Simulation summary

4-atom Ir nucleus on a Mo(110) substrate, unreacted with the surface | r²SCAN+rVV10 (remark: this method missed its lab check) | energy of the heaped or upright form less the flat-lying form 2.55 eV
product complex of the gas-phase silylation InCp + SiH4 → In(SiH3) + CpH, 2S+1 = 1 | ωB97X-D3(BJ) | hydrogen–carbon distance for the bond that the reaction forms 1.10 Å | bond order (Mayer) of the H–C bond formed on going from reactants to products 0.92